Calculated properties

Compound & Symmetry & Case & Method & Remark & Result \\
\hline
a-InGaZnO$_4$ with OH coverage of 6.9 nm⁻² & - & O atom (in C4H13N2OSn; bonded to H and Sn; donating an H bond to O) of the adsorbed product of the step O-Sn(NMe2)3* + H2O → O-Sn(NMe2)2(OH)* + HNMe2 (earlier: Sn(NMe2)4 binds at O-H and loses NMe2 as HNMe2), areal coverage of 0.86 per square nanometer & r2SCAN+rVV10 & one small patch, and a learned potential made the glass; the surface is metastable, as it has a lower form; the product may have lower forms & bond length O-H 0.96 Å; bond length O-Sn 2.01 Å; hydrogen-bond length from H to its acceptor (donated to O) 2.29 Å; height above the adsorbate-free surface's top heavy atom 0.7 Å \\
GaSb (F-43m) with Ge replacing 1.56% of the Ga atoms (2.7×10²⁰ cm⁻³) & - & periodically repeated neutral impurity, at the pure host's r2SCAN+rVV10 lattice constants, SOC not included & r²SCAN & the same calculation in HSE06 missed its lab check & theoretical change in the band gap (undoped host with as many electrons in jellium) 0.000 eV \\
second intermediate in Si–O bond cleavage of Si(OH)F$_2$-OSiH$_3$ (SiO$_2$ cluster model) by H$_3$PO$_4$ in water & - & 1 further explicit water, etchant at 1 mol/L, associative path; at this point: adduct & ωB97M-V/SMD//B3LYP-D4 & - & Si-O Wiberg bond order (bond to the leaving group) 0.38; intrinsic atomic orbital charge on the central Si 2.00 e; intrinsic atomic orbital charge on the leaving O -0.83 e \\
CH$_3$CH(CH$_3$)OH on acac-precovered Rh(111) (1.9 acac/nm²) & - & 1.57 nm² cell, acac: acetylacetonate & rev-vdW-DF2 & this method missed its lab check on clean surfaces & adsorption energy (negative if bound) -1.10 eV \\
the aqueous equilibrium [Ir(H2O)6]³⁺ + C2H3O2⁻ ⇌ [Ir(C2H3O2)(H2O)5]²⁺ + H2O & - & ligand, in any protonation state: acetate & ωB97M-V/SMD//B3LYP-D4 with 12 explicit outer waters plus a DLPNO-CCSD(T) correction found without them & the same calculation in ωB97M-V/SMD missed its lab check; the method's mean absolute error on like measurements is 2.3 log units & log10 of the binding constant at 25 °C 7.3 \\
dissociation of SiI$_2$OH* into SiIOH* and I* on Si-terminated hexagonal MoSi$_2$(10$\bar{1}$1) & - & - & rev-vdW-DF2 & this method missed its lab check; the barrier may be too low, as DFT didn't follow the whole path & activation barrier from the adsorbed reactant 0.13 eV \\
wurtzite AlN & P6$_3$mc, hexagonal & Y$_{\mathrm{Al}}$-Ti$_{\mathrm{Al}}$ complex, charge 0, spin 1/2, about Cs symmetry, nucleus: Ti with 4 N at 1.96 to 2.05 Å, part of the defect and with the most spin & DD-PBE0 on HSE06 geometries & - & net spin on the atom (in its Voronoi cell) 0.824 electrons \\
SiH3SiH2 adsorbed on Si-terminated C54-TiSi2(111) precovered with 5.9 I per nm² & - & 1.36 nm² cell & rev-vdW-DF2 & the layer rearranges into a higher form than its reference, and a lower one may exist; the layer has a lower arrangement that the search missed & shortest bond from adsorbate Si to surface Si 2.35 Å; shortest bond from adsorbate Si to surface Ti 2.86 Å; shortest bond from adsorbate H to surface Ti 2.00 Å; longest Si-H bond length within the adsorbate 1.56 Å; Si-Si bond length within the adsorbate 2.35 Å \\
pristine nickel (111) substrate & - & C atom (in C5MoO5; bonded to O and Mo, and to 3 Ni of the surface; one of 3 alike) of reacted Mo(CO)6 (split into C5MoO5 (on Ni) and CO (on Ni)), areal coverage of 1.20 per square nanometer & r2SCAN ΔSCF on r2SCAN+rVV10 geometries & its lab check passed, but had no case like this; other products may be lower & core-level C 1s binding energy (from the Fermi level, calibrated to one measured line) 285.22 eV \\
GeO$_2$ with an amorphous structure & - & reaction Ge-O + HBr → Ge-Br + H-O of one molecule with one Ge-O bond, pre-reaction complex at a representative 1.76 Å Ge–O bond, attacked Ge coordinated by 4 O, leaving O by 2 Ge at 116° to that bond & r2SCAN+rVV10 & a learned potential made the glass & distance from the attacked Ge to the leaving O 1.77 Å; distance from the attacked Ge to the molecule's Br 3.82 Å; distance from the molecule's Br to the transferred H 1.44 Å; distance from the leaving O to the transferred H 3.33 Å \\
amorphous In-Ga-Zn-O (In:Ga:Zn = 2:3:1) & - & Ga atom (bonded to 5 O; 3.91 Å from the defect) at interstitial H (charge -1; as H on metal; nearest metals Zn at 1.6 Å, Ga at 1.7 Å, Ga at 3.2 Å, Ga at 3.5 Å and Zn at 3.6 Å) & r²SCAN & such values missed their lab check; a learned potential made the glass; usually not the lowest form at this charge; the sign means little, as η is near 1 & quadrupole coupling C_Q of ⁷¹Ga -17.2 MHz; field-gradient asymmetry η 0.93 \\
β-Ga2O3 & C2/m & Al on Ga's site next to Fe on Ga's site, charge +1, spin 2, on the Ga site with 6 O at a mean 2.00 Å and the Ga site with 6 O at a mean 2.00 Å, about C1 symmetry, nucleus: O with 2 Ga at 1.87 to 1.99 Å, 1 Al at 1.97 Å and 1 Fe at 2.18 Å, 2.18 Å from the atom with the most spin & r2SCAN on HSE06 geometries & the ground state is unsure; in a test radical the isotropic part was over 25% off the all-electron value & isotropic ¹⁷O hyperfine coupling a -13.7 MHz; axial ¹⁷O hyperfine coupling b (A∥ = a + 2b) -4.25 MHz \\
SiO$_2$(101) surface in the α-cristobalite phase with a silanol number of 4.9 OH/nm² (single silanols) & - & etch step (*O)SiF(CH3)2 + HCl(g) → *OH + SiClF(CH3)2(g) (HCl breaking the last Si-O back bond), in-plane cell area of 1.63 nm² & r2SCAN+rVV10 & not checked against measurements & adsorption energy before reaction (negative if bound) -0.39 eV; reaction energy (from the separated reactants to the separated products) 0.44 eV; reaction energy (from the separated reactants to the adsorbed products, before desorption) -0.07 eV; desorption energy of the gaseous product 0.51 eV \\
a-Si$_3$N$_4$ with 4.3 NH$_2$ sites and 4.3 NH sites per nm² of surface & - & O atom (in C11H20O2; bonded to C, and to Si of the surface; accepting an H bond from O) of reacted 2,2,6,6-tetramethyl-3,5-heptanedione (enol) (inserted into a surface Si-N bond), areal coverage of 0.43 per square nanometer & r2SCAN ΔSCF on r2SCAN+rVV10 geometries & not checked against measurements; one small patch, and a learned potential made the glass; the surface is metastable, as it has a lower form; other products may be lower & core-level O 1s binding-energy shift (relative to O bonded to C in gaseous Hthd) -1.32 eV; initial-state part of the O 1s shift (relative to O bonded to C in gaseous Hthd) -0.39 eV; final-state (screening) part of the O 1s shift (relative to O bonded to C in gaseous Hthd) -0.93 eV \\
reaction HI* → H* + I* on Si-terminated TaSi$_2$(10$\bar{1}$2) precovered with 6.5 I per nm² & - & A = 1.53 nm² & r2SCAN+rVV10//rev-vdW-DF2 & the same calculation in rev-vdW-DF2 missed its lab check on clean surfaces' barriers; the surface itself rearranges; the barrier may be too high, as the path starts above the reactants' lowest state; the layer rearranges into a higher form than its reference, and a lower one may exist; the search may have missed a lower arrangement of the layer & reverse activation barrier from the separately adsorbed products 1.11 eV \\
activated complex in the gas-phase protolytic reaction between Ta(OH)$_2$Br$_3$ and H$_2$O that yields Ta(OH)$_3$Br$_2$ and HBr & - & singlet PES, step 2/2 & ωB97X-D3(BJ) & - & H-Br distance (bond that the reaction forms) 1.68 Å; H-Br Mayer bond order (bond that the reaction forms) 0.61 \\